Calculated properties

Within DFT-PBE, BeSiP₂ (P4̄m2) is found to have a net magnetic moment of 0.00 μB/atom.